Computed values

| crystal | space group | theory | calculated energy gap [eV] |
|---|---|---|---|
| trigonal Cd3I3P | #164 | r2SCAN+rVV10 | 1.5 |